First-principles data

DD-PBE0 on HSE06 geometries gives F on O's site next to a vacancy of O in theta-Al2O3 (C2/m) (charge 0, spin 1/2, on the O site with 3 Al at a mean 1.83 Å and the O site with 3 Al at a mean 1.79 Å, about C1 symmetry, nucleus: Al with 5 O at 1.88 to 2.04 Å, 2.84 Å from the atom with the most spin) a quadrupole coupling eQVzz/h of ²⁷Al of -5.20 MHz and a net spin on the atom (in its Voronoi cell) of 0.248 electrons. PBEsol on HSE06 geometries predicts that titanium substituting for aluminum complexed with hafnium substituting for aluminum in wurtzite AlN (charge 0, spin 1, about C1 symmetry, nucleus: Al with 4 N at 1.85 to 1.90 Å, 3.15 Å from the atom with the most spin) has a quadrupole coupling eQVzz/h of ²⁷Al of 2.54 MHz and a net spin on the atom (in its Voronoi cell) of 0.011 electrons.